Calculated properties

r2SCAN ΔSCF on r2SCAN+rVV10 geometries gives an F atom (bonded to C, and to Zr of the surface) of intact adsorbed CHF3 on pristine monoclinic ZrO2(-111) (coverage = 0.75/nm2) (remark: its lab check passed, but had no case like this) an EB(F 1s) (adsorbate-free surface E_vac = 0, calibrated to one experimental line) of 693.74 eV.
RPBE on r2SCAN geometries predicts that an Y-for-Ni substitution in Ni2Al3 (P-3m1, No. 164) (chemical-potential range limited by precipitation of the pure elements or by vacancies forming spontaneously, without other compounds as competing phases) (remark: not checked against measurements) has a solution energy of Y under Ni-rich conditions, relative to bulk Y of 3.06 eV and a solution energy of Y under Al-rich conditions, relative to bulk Y of 1.57 eV.
harmonic transition-state theory on RPBE//rev-vdW-DF2 gives the decomposition of surface-bound CH3CH to surface-bound CH2CH and hydrogen adatom on Rh(100) a base-10 logarithm of the forward reaction rate constant in s⁻¹ at 200 °C of 6.9, a base-10 logarithm of the forward reaction rate constant in s⁻¹ at 300 °C of 7.9, a base-10 logarithm of the forward reaction rate constant in s⁻¹ at 400 °C of 8.6 and a common logarithm of the rate constant of the back reaction in s⁻¹ per site, at 300 °C and unit coverages of 6.7.
r2SCAN on HSE06 geometries gives a Re-for-Al substitution in wurtzite aluminum nitride (charge -1, spin 5/2, about C3v symmetry, nucleus: N with 4 Al at 1.89 to 1.90 Å, 3.26 Å from the atom with the most spin) (remark: in a test radical the isotropic part was over 25% off the all-electron value) a ¹⁴N isotropic hyperfine coupling constant of 1.74 MHz and a ¹⁴N anisotropic hyperfine constant b (A∥ = a + 2b) of 0.28 MHz.
DFT (r2SCAN) predicts that an O atom (bonded to 4 Zn; 3.17 Å from the defect) at an O vacancy (charge +2; the missing O was bonded to 2 Ga and 1 Zn; nearest metals Zn at 2.8 Å, Ga at 2.9 Å, Ga at 3.0 Å, Zn at 3.0 Å and Ga at 3.3 Å) in amorphous gallium zinc oxide with an atomic Ga:Zn ratio of 1:2 (remark: such values missed their lab check; a learned potential made the glass; includes a lasting rearrangement of the glass) has a ¹⁷O quadrupole coupling C_Q (eQV_zz/h) of 2.18 MHz and a quadrupolar asymmetry of 0.53.
r2SCAN+rVV10 gives a (10-10) slab of hafnium disulfide (HfS2) (P-3m1, No. 164) (1T, 15.7 Å slab cleaved along a stepped path, in-plane cell 3.63 × 11.75 Å, S at 2.45 Å below the top atomic layer's outermost atom) (remark: may depend on the slab's thickness) a net Bader charge of -1.11 e and a nearest S–Hf separation of 2.536 Å.
rev-vdW-DF2 gives the Rh_Ti defect 0.8 Å beneath the Si/Ti-terminated (210) surface of TiSi (lattice parameters b < c < a) (remark: this method missed its lab check on pure metals) a reaction energy ΔE for host + Rh(s) → Rh-substituted host + Ti(s) of 0.48 eV and a segregation energy relative to the equivalent site 5.1 Å below the surface (negative if this site is favored) of -0.74 eV.
LAK ΔSCF on r2SCAN geometries gives an O atom (neighbours Ga at 1.90 Å (which has 5 O), Ga at 1.90 Å (5 O), Ga at 1.95 Å (6 O)) in Ga2O3 in the amorphous phase (melt-quench model no. 8, without defects) (remark: not checked against measurements; a learned potential made the glass) a XPS chemical shift ΔEb of the O 1s level relative to its mean in the defect-free film of -0.56 eV.
optB88-vdW//rev-vdW-DF2 gives 5 TiI4(g) + 23 SiCl4(g) + 16 H2(g) → Ti5Si3(s) + 20 SiCl3I(g) + 32 HCl(g) (remark: this method missed its lab check, putting depositions too far uphill) an electronic contribution to the reaction energy of 30.51 eV, a thermodynamic driving force as ΔG of reaction at 200 °C, each gas at 1 bar of 23.32 eV, a thermodynamic driving force as ΔG of reaction at 300 °C, each gas at 1 bar of 21.80 eV and a thermodynamic driving force as ΔG of reaction at 400 °C, each gas at 1 bar of 20.31 eV.
DD-PBE0 on HSE06 geometries gives a N–N defect pair (N_O–N_O) in hexagonal lanthanum oxide (charge -1, spin 1/2, on the O site with 6 La at a mean 2.73 Å and the O site with 4 La at a mean 2.39 Å, about Cs symmetry, nucleus: La with 2 N at 2.34 to 2.78 Å and 5 O at 2.37 to 2.83 Å, 2.78 Å from the atom with the most spin, mean of 2 alike) (remark: this charge is never the stable one) a Voronoi spin population of the atom of 0.008 electrons.
hybrid DFT (HSE06) gives Ta on Hf's site next to Y on Hf's site in HfO2 (Pca21) (charge +1, spin 1/2, about C1 symmetry, nucleus: Hf with 7 O at 2.05 to 2.21 Å, 2.15 Å from the atom with the most spin) (remark: the electron may be partly the host's own) a Voronoi spin population of the atom of -0.018 electrons, a s-projected spin magnetization within the atom's PAW sphere of -0.001 electrons, a p-orbital spin population in the atom's PAW sphere of -0.001 electrons and a d-projected spin magnetization within the atom's PAW sphere of -0.018 electrons.
DD-r2SCAN gives Ga on In's site next to a vacancy of In in bixbyite In2O3 (Ia-3) (on the In site with 6 O neighbours at a mean 2.19 Å and the In site with 6 O neighbours at a mean 2.19 Å, net spin 3 μB at charge +2 and 2 μB at charge +1) (remark: the same atoms are lower as another defect; the host also self-traps holes; such values missed their lab check) a vertical valence-band-to-defect transition energy, initial charge +2 of 2.28 eV.
ωB97X-D3(BJ) gives the gas-phase Nb(CH3)2F3 + Al(CH3)3 ligand-exchange product complex before dissociation into Nb(CH3)3F2 and Al(CH3)2F (spin-zero state) an Al–F distance (bond formed in the reaction) of 1.80 Å and a MBO(Al–F) for the bond formed during the reaction of 0.61.
optB88-vdW//rev-vdW-DF2 gives *NH3 → *NH2 + *H on C2H5*-precovered Ru(0001), 5.9 C2H5* nm⁻² (A = 1.02 nm²) (remark: the same calculation in rev-vdW-DF2 missed its lab check on clean surfaces' barriers) an intrinsic activation energy of the surface step, from the adsorbed reactant of 1.18 eV, an Ea,rev (from separately adsorbed products) of 1.35 eV, a saddle-point energy with respect to the gaseous reactant of 0.71 eV and a coverage-induced shift of the transition-state energy from its clean-surface value, both relative to the gas phase of 0.61 eV.
rev-vdW-DF2 predicts that the reaction Mo((CH3)3CN)2(HN(CH3)2)(NH)* → Mo((CH3)3CN)2(NH)* + HN(CH3)2* on Mo/N-terminated β-Mo2N(001) (remark: this method puts whole depositions too far uphill) has a ΔEr (each adsorbed species calculated separately) of -0.81 eV.
ωB97M-V/SMD//B3LYP-D4 gives the oxidative attack of HO2⁻ on the Si–Si bond of the SiF3–SiH2OH cluster model of Si in water (explicit solvation by 3 extra waters, 1 molar etchant, oxidation in more than one elementary step) (remark: this method missed its lab check) a gas-phase electronic contribution to ΔG‡ at 25 °C of 117.8 kJ/mol, a solvation contribution to the Gibbs free energy of activation (implicit solvent, 25 °C) of -35.4 kJ/mol, a ZPE part of the Gibbs barrier (25 °C) of -16.3 kJ/mol, a thermal enthalpy contribution to the Gibbs free energy of activation at 25 °C of -2.6 kJ/mol and a −TΔ‡S (25 °C) of 2.7 kJ/mol.
r2SCAN+rVV10 predicts that the H-decorated V_S near the interface of h-BN on 1L MoS2 (at a depth of 1.5 Å in single-layer MoS2 from interface 1) (remark: one site in one model; the defect moves or rebonds away from this site; includes a wider rearrangement of the stack; not checked against measurements) has a binding energy (positive if bound) relative to interstitial H 0.5 Å into the h-BN (Fermi level at the VBM of monolayer MoS2) of 0.58 eV and a binding energy (positive if bound) relative to interstitial H 0.5 Å into the h-BN (Fermi level at mid-gap of monolayer MoS2) of 0.84 eV.
detailed balance with unit sticking on r2SCAN+rVV10//rev-vdW-DF2 predicts that SiBr3N(CH3)2 adsorbed on Si-terminated ZrSi2(021) (axes c < a < b) (remark: the same calculation in rev-vdW-DF2 missed its lab check on binding energies) has a log10 k_des (s⁻¹) at 200 °C of 10.5, a log10 k_des (s⁻¹) at 300 °C of 11.8 and a log10 k_des (s⁻¹) at 400 °C of 12.7.
PBE0-D3(BJ)//ωB97X-D3(BJ) gives the gas-phase protolysis MnCp2 + HI → MnCpI + CpH (remark: the same calculation in ωB97M-V missed its lab check on activation energies; a ground state's spin is unsure) an activation enthalpy at 298 K (from separated reactants, sextet path) of 2.0 kJ/mol.
DFT (r2SCAN) predicts that a H–S defect pair (H_i–S_C) in 4H-silicon carbide (polytype 4H, defect charge +1, C position with 4-fold Si coordination at 1.89 Å) (remark: such values missed their lab check; the frozen core may make Si's shifts 10 to 20% too large) has an initial-state chemical shift of the silicon 2p binding energy for one atom 0.4 Å from the centre of the defect, referenced to the perfect lattice of 0.19 eV, an initial-state Si 2p BE shift vs. the perfect crystal (avg. of 2 atoms, 3.0 Å from defect center) of 0.25 eV, an initial-state chemical shift of the silicon 2p binding energy for one atom 3.1 Å from the centre of the defect, referenced to the perfect lattice of 0.30 eV, an initial-state Si 2p BE shift vs. the perfect crystal (avg. of 3 atoms, 3.4 Å from defect center) of 0.96 eV and an initial-state chemical shift of the silicon 2p binding energy for one atom 4.3 Å from the centre of the defect, referenced to the perfect lattice of 0.22 eV.
r2SCAN+rVV10 predicts that the reaction Si-O + NH3 → Si-NH2 + H-O of one molecule with one Si-O bond in La2Si2O7 glass (in the product, attacked Si[4O] on a representative 1.61 Å bond, leaving O[1Si, 2La] at 95° and 139° to the bond) (remark: a learned potential made the glass; other bonds change too; the attacked bond doesn't fully break) has a Bader charge on Si at the site of attack of 3.20 e, a net atomic charge of the leaving O from Bader analysis of -1.44 e, an AIM charge on the nitrogen atom from the reactant molecule of -1.56 e and a QTAIM charge of the transferred H atom of 0.63 e.
hybrid DFT (HSE06) predicts that interstitially incorporated C close to where the SiO2 film meets the 4H-SiC(1-100) substrate (in a-SiO2, 5.1 Å from interface 2, bonded to 1 O + 1 Si for q = +2 and 1 O + 2 Si for q = -2) (remark: one site in one model; the defect moves or rebonds away from this site) has a total spin magnetization in charge state +2 of 0.00 μ_B, a minimum bond length at the C atom (C–O bond), charge state +2 of 1.108 Å and an IAO charge of the C atom, charge state +2 of 0.36 e.
DFT (r2SCAN) gives a Zn atom (bonded to 4 O; 2.31 Å from the defect) at interstitial H (charge -1; as a hydroxyl; nearest metals Zn at 2.2 Å, Zn at 2.3 Å, Zn at 2.3 Å, Zn at 2.4 Å and Zn at 2.5 Å) in amorphous gallium zinc oxide with an atomic Ga:Zn ratio of 1:5 (remark: not checked against measurements; a learned potential made the glass; it may ionize in a larger cell; metals trap two of the electrons, and in HSE06 such forms are almost never as stable as charge +1; without the cell's charged background, about 0.2 eV higher per unit of positive charge; with the core hole its sign may differ) an initial-state Zn 1s core-level shift (CLS) from the mean Zn binding energy in the defect-free film of 0.06 eV and an initial-state Zn 1s core-level shift (CLS) from the same atom's binding energy in the pristine structure of 0.34 eV.
CCSD(T)//ωB97X-D3(BJ) gives dissociative ionization of gaseous TiCl3(O2CH) to TiCl3⁺ + O2CH + 2e⁻ by electron impact (remark: not checked against measurements; some of this molecule's thresholds have a large triples correction) a thermodynamic threshold energy at 0 K of 13.18 eV.
r2SCAN on r2SCAN+rVV10 geometries predicts that one He atom in MgSiO3 glass (most stable site in a single supercell, center 2.52 Å from the nearest unperturbed host atom, shortest guest–host distance d(He–Mg) = 2.49 Å) (remark: not checked against measurements; a learned potential made the glass; bonds of the glass change) has an energy of solution from the gas phase (negative if energetically favourable) of 0.01 eV.
G0W0@ωB97X-D3(BJ)//ωB97X-D3(BJ) gives gaseous SnEt2 (name: diethyltin) (remark: not checked against measurements) an ionization energy of occupied level 2, counted from the highest, degenerate levels grouped of 9.2 eV, an ionization energy of occupied level 3, counted from the highest, degenerate levels grouped of 12.2 eV, an ionization energy of occupied level 4, counted from the highest, degenerate levels grouped of 12.5 eV, an ionization energy of occupied level 5, counted from the highest, degenerate levels grouped of 12.6 eV, an ionization energy of occupied level 6, counted from the highest, degenerate levels grouped of 12.8 eV and an ionization energy of occupied level 7, counted from the highest, degenerate levels grouped of 13.4 eV.
transition-state theory on r2SCAN+rVV10 gives a single Rh adatom at a close-packed step of Au(100) (remark: this method missed its lab check on barriers; the adatom is metastable, as it's lower once it enters or rearranges the surface; functionals disagree on its spin) a hop frequency per pathway for crossing the descending step at 25 °C of 4.2e-10 s⁻¹, a hop frequency per pathway for crossing the descending step at 100 °C of 1.1e-05 s⁻¹, a hop frequency per pathway for crossing the descending step at 250 °C of 1.2 s⁻¹ and a hop frequency per pathway for crossing the descending step at 400 °C of 730 s⁻¹.
PBEsol on r2SCAN geometries predicts that Ir migration by the vacancy mechanism in RhSi (Pnma) (on Rh's site, paired with a vacancy of Rh, axes b < a < c) (remark: not checked against measurements) has an Eb(solute–vacancy), with Eb > 0 for attraction of 0.11 eV.
DFT (r2SCAN) predicts that an O atom (bonded to 2 Ga and 1 Zn; 2.95 Å from the defect) at interstitial H (charge -1; as H on metal; nearest metals Ga at 1.6 Å, Ga at 2.3 Å, Ga at 2.5 Å, Ga at 2.7 Å and Ga at 3.0 Å) in amorphous phase of In-Ga-Zn-O with 2:3:1 cation stoichiometry (remark: not checked against measurements; a learned potential made the glass; usually not the lowest form at this charge; without the cell's charged background, about 0.2 eV higher per unit of positive charge; with the core hole its sign may differ) has an initial-state O 1s core-level shift (CLS) from the mean O binding energy in the defect-free film of -0.01 eV and an initial-state O 1s core-level shift (CLS) from the same atom's binding energy in the pristine structure of -0.14 eV.
ωB97M-V//ωB97X-D3(BJ) predicts that gaseous Ge(Me-amd)2 (name: bis(N,N'-dimethylacetamidinato)germanium) (remark: the ion is at best metastable) has a contribution of carbon 2p atomic orbitals to the molecular orbital holding the excess electron in the rearranged anion of 41 %, a contribution of nitrogen 2p atomic orbitals to the molecular orbital holding the excess electron in the rearranged anion of 28 %, a contribution of hydrogen 1s atomic orbitals to the molecular orbital holding the excess electron in the rearranged anion of 10 %, a contribution of germanium 4p atomic orbitals to the molecular orbital holding the excess electron in the rearranged anion of 8 %, a contribution of carbon 2s atomic orbitals to the molecular orbital holding the excess electron in the rearranged anion of 4 % and an attached-electron orbital fraction outside the space of occupied free-atom shells at the rearranged anion geometry of 7 %.
r2SCAN+rVV10 predicts that the reaction 1/2 H2(g) → H(surface) on initially unpassivated silver (111) surface with hydrogen adsorbed to an areal density of 13.9 atoms/nm² (cell area 0.86 nm²) (remark: this method missed its lab check) has a cumulative average reaction energy up to this coverage, starting from zero of 0.18 eV and a mean ΔE_rxn from 10.4 nm⁻² up to this coverage of 0.41 eV.
RPBE on r2SCAN geometries predicts that Ag migration by the vacancy mechanism in TiSi2 (Cmcm) (on Si's site, paired with a vacancy of Si, axes a < c < b, rich limits set by the pure elements or spontaneous vacancies, ignoring other compounds) (remark: the same calculation in r2SCAN missed its lab check; diffusion in real samples may be far faster) has an activation energy of diffusion with equilibrium vacancies, Ti-rich of 0.85 eV and an activation energy of diffusion with equilibrium vacancies, Si-rich of 1.54 eV.